{"formula": "Ti2Ag", "sg": "I4/mmm", "case": "Li substituting for Ag, 1 in 9", "xc": "r²SCAN", "ΔE_sub [eV]": 0.5}
{"formula": "Hf₅Zn", "sg": "Cmmm", "case": "point defect Zr(Hf) (site 1 of 3), substituted fraction x = 1/30", "xc": "PBEsol", "ΔE_sub [eV]": -0.1}
{"formula": "Nb₄VC₂N₃", "sg": "P3m1", "case": "point defect Co(V), substituted fraction x = 1/4", "xc": "MACE-MPA-0 (machine-learned potential)", "ΔE_sub [eV]": 2.0}
{"formula": "Pd₂Ag₇", "sg": "P6̄2m", "case": "point defect Cd(Ag) (13-fold site), substituted fraction x = 1/21", "xc": "r²SCAN", "remark": "doubtful", "ΔE_sub [eV]": -0.5}